{"compound": "Cu₄PdAg₃Hf₄", "space_group": "I4mm", "method": "r2SCAN", "DOS near EF (about ±0.4 eV) [states/eV per atom]": 0.431, "shear modulus (VRH average) [GPa]": 41.53, "E_VRH [GPa]": 113.7, "highest zone-center phonon frequency of the computed cell [cm-1]": 186.8, "ΔH_mix relative to HfPdCu (P4/mmm) and HfAgCu (P4/mmm) [meV/atom]": -7.137, "isotropic Poisson ratio (VRH)": 0.369}
{"compound": "Ir₅Nb", "space_group": "P2/m", "method": "AM05", "DOS near EF (about ±0.4 eV) [states/eV per atom]": 0.696}